{"formula": "UCuAs2", "sg": "P4/nmm", "case": "+1.5% biaxial strain in the (001) plane", "xc": "DFT (r2SCAN)", "density of states within about 0.2 eV of the Fermi level [states/eV per atom]": 0.683, "spin polarisation near the Fermi level [%]": 79.18, "energy relative to the unstrained cell [meV/atom]": 4.738, "mean in-plane stress, positive in tension [GPa]": 2.564}
{"formula": "monoclinic HfS₂Se₂Ta", "sg": "C2/m", "case": "ε_biax = -2.25% in the (100) plane", "xc": "HSE06+D3(BJ)", "density of states within about 0.2 eV of the Fermi level [states/eV per atom]": 0.237}
{"formula": "rhombohedral aluminum tin selenide Al₄SnSe₈", "sg": "R3m", "xc": "DFT (r2SCAN)", "density [g/cm³]": 4.771, "mean distance to the nearest neighbour [Å]": 2.478, "lattice constant a [Å]": 7.472, "lattice constant c [Å]": 18.54, "mean distance from the Al site to its first shell of neighbours [Å]": 2.563}
{"formula": "tetragonal Zr₆MnNi intermetallic", "sg": "I4/mmm", "xc": "MACE-MPA-0 (machine-learned potential)", "remark": "without LO-TO splitting", "highest zone-center phonon [cm-1]": 154}
{"formula": "cubic TmMg₃ intermetallic", "sg": "Pm-3m", "xc": "DFT (LDA)", "theoretical band gap [eV]": 0.00}
{"formula": "rhombohedral FGeSr", "sg": "R-3m", "xc": "DFT (PBEsol)", "hole mass (harmonic mean over directions) [m_e]": 0.970, "shear modulus (Hill average) [GPa]": 36.25, "Young's modulus (Hill average) [GPa]": 90.40, "elastic constant C11 [GPa]": 112.4, "elastic constant C12 [GPa]": 41.43}
{"formula": "tetragonal cadmium tin sulfide CdSn₂S₃", "sg": "I4/mmm", "xc": "MACE-MPA-0 (machine-learned potential)", "elastic constant C11 [GPa]": 66.92, "elastic constant C12 [GPa]": 36.71, "elastic constant C13 [GPa]": 8.42, "elastic constant C33 [GPa]": 19.87, "elastic constant C44 [GPa]": -24.16}
{"formula": "CsCl-type InLa", "case": "fixed MgLa cell", "xc": "DFT (r2SCAN)", "elastic constant C44 [GPa]": 37.96, "Poisson's ratio (Hill average)": 0.307, "longitudinal speed of sound in a polycrystal [km/s]": 3.401, "transverse speed of sound in a polycrystal [km/s]": 1.793, "elastic Debye temperature [K]": 189.0}